| Compound | Space group | System | Functional | Remark | Result |
|---|---|---|---|---|---|
| orthorhombic SrCaMgAsSb | Cmc2₁ | - | hybrid DFT (HSE06) | - | formation energy per atom -1.14 eV/atom |
| monoclinic LaPtGeSi | P2₁/m | (1 1 0) slab, 9.0 Å slab | DFT (PBEsol) | - | density of states within about 0.2 eV of the Fermi energy 0.583 states/eV per atom |
| rhombohedral Au₇In₆Sn₂ | R3 | Ge_Sn defect (10-fold site), 1 out of 4 | OFR2 | - | density of states within about 0.4 eV of the Fermi energy 0.374 states/eV per atom |
| SrAg2Te2 | C2/c | (001) surface, 10.1 Å film | r²SCAN+D3(BJ)-ATM | - | VBM depth below vacuum 4.94 eV |
| monoclinic Ca₂BiF | P2₁/c | (1 0 0) slab, 8.8 Å slab | BEEF-vdW | - | electron affinity (EA) 2.67 eV |
| trigonal Hf₂TaSe₄Te₂ | P3m1 | V_Se× defect (site 2 of 4), 36-atom supercell, referenced to the pure elements | rVV10 | - | ΔE_f 3.81 eV |
| orthorhombic TaSi₃C₄ | Amm2 | Sc_Ta defect, 1 out of 4 | r²SCAN+SOC | - | density of states within about 0.4 eV of the Fermi energy 0.195 states/eV per atom |
| La4Al2O | I4/mmm | - | SevenNet-0 (machine-learned potential) | - | volume per atom 28.9 Å3/atom |
| orthorhombic ordered Sr₀.₅Ca₂.₅Sn₅ | Amm2 | - | HISS | - | computed E_gap 0.00 eV |
| monoclinic NbMo₂S₂Se₄ | Cm | sheet, 2-layer stack | DFT-LDA | - | vacuum work function 5.84 eV |
| tetragonal Zr₂ZnIn | I4/mmm | (1 0 0) slab, 6.5 Å slab | DFT (r2SCAN) | - | surface energy 1.51 J/m² |
| tetragonal ordered Zr₀.₇₅Ti₀.₂₅V₂N | I4mm | - | DFT (r2SCAN) | - | volume per atom 12.7 Å3/atom |
| tetragonal FePt₂Ga | I4/mmm | (1 0 0) slab, 7.8 Å slab | hybrid DFT (HSE06) | doubtful: the cells may be in different spin or electronic states, so their differences needn't come from the stated change | spin polarization ratio near the Fermi energy -8.08 %; max. atomic spin moment m_s 3.592 μ_B |
| δ-AuSn | P63/mmc | W substituting for Au, 1 in 16 | PET-OMat-S (machine-learned potential) | - | energy of substitution 2.48 eV |
| rhombohedral MgPb₃S₄ | R3̄m | (112̄0) slab, 6.1 Å slab | HISS | - | VBM depth below vacuum 5.20 eV |
| tetragonal Mn₅ZnGa₂ | I4/mmm | - | hybrid DFT (HSE06) | - | computed E_gap 0.00 eV |
| EuCrO₃ | - | (001) film, ~8 Å thick, outermost O replaced by Se | DFT (PBEsol) | - | density of states within about 0.2 eV of the Fermi energy 1.410 states/eV per atom; spin polarization ratio near the Fermi energy 100 %; max. atomic spin moment m_s 6.393 μ_B |
| NbW4S8Se2 | Cm | neutral W-on-Se antisite (site 1 of 2), 30-atom cell | optB88-vdW | doubtful: the average over energy may be far from the value at the Fermi level itself, and can even change the other way | density of states within about 0.4 eV of the Fermi energy 0.258 states/eV per atom |
| triclinic Sn₄GeSi₇ | P1 | Bi_Sn defect (site 2 of 4), 1 out of 12 | DFT-LDA | - | density of states within about 0.4 eV of the Fermi energy 0.160 states/eV per atom |
| hexagonal Hf₃Zr₂Ge₃ | P6₃/mcm | Ga_Ge defect, 1 out of 12 | r²SCAN+SOC | doubtful: it includes the strain energy of another functional's geometry | energy of substitution 0.50 eV |
| tetragonal MnSn₂ (manganese distannide) | I4/mcm | Ru_Mn defect, doped with 12.5% ruthenium | DFT (PBEsol) | - | cell parameter a 6.506 Å; c 5.352 Å; mean dopant–neighbour distance over the 10 closest atoms 2.777 Å; relative change in volume per atom 0.609 % |
| tetragonal Ir₂CoPt | P4mm | - | vdW-DF2 | - | density of states within about 0.2 eV of the Fermi energy 1.131 states/eV per atom; average Fermi velocity 3.907 10⁵ m/s; spin polarization ratio near the Fermi energy -14.97 %; max. atomic spin moment m_s 1.202 μ_B |
| monoclinic ordered In₁.₅Al₁.₅N₂As | Cm | V_N× defect (next to 3 Al), 36-atom supercell, referenced to the pure elements | DFT (r2SCAN) | - | ΔE_f 0.50 eV |
| hexagonal Mg₃BN₃ (magnesium boronitride) | P6₃/m | (0001) slab, 11.2 Å slab | sX-LDA | - | computed direct gap E_g,dir 2.776 eV |